crystal & case & theory & remark & result \\
\hline
Cl⁻-induced W–O bond scission in the WO3 model cluster WO2(OH)-OWO2OH in water & explicit solvation by 3 further H2O, 1 mol dm⁻³ etchant, mechanism in which the metal first coordinates the new ligand & PBE0-D3(BJ)/SMD//B3LYP-D4 & this method missed its lab check; the change with temperature is unreliable; the metal has fewer neighbors than in many solids, so may react far more easily than its film; the metal may hold too few waters; ωB97M-V's barriers on metals are below measured ones; forms with a further bridge, which can be much lower, were left out & per-bond log10 TST rate (rate in s⁻¹) for 1 M etchant at T = 80 °C 7.0 \\
amorphous InGaZnO4 of low density (5.24 g/cm³) & In atom (neighbours O at 2.07, 2.11, 2.15, 2.16 and 2.21 Å; nearest metal Ga at 2.98 Å; 7.3 Å from the defect) at an O vacancy holding two H (charge +1; as one H on metal and a hydroxyl; the missing O was bonded to 1 In, 1 Ga and 1 Zn; nearest metals Ga at 1.7 Å, Zn at 2.0 Å, Zn at 2.9 Å, In at 3.0 Å and In at 3.6 Å) & LAK on r2SCAN geometries & not checked against measurements; a learned potential made the glass; the isotropic part lacks core polarization & isotropic hyperfine interaction with the indium-115 nucleus 82.0 MHz; A_min(¹¹⁵In) (hyperfine principal value of smallest magnitude) 81.0 MHz; second-strongest principal hyperfine coupling to the indium-115 nucleus 82.0 MHz; ¹¹⁵In hyperfine coupling tensor principal component (largest in magnitude) 83.0 MHz \\